Q: What does PBEsol give for MgIn3 (Pm-3m) (remark: without LO-TO splitting)?
A: The highest-frequency Γ mode without LO–TO splitting is 165 1/cm.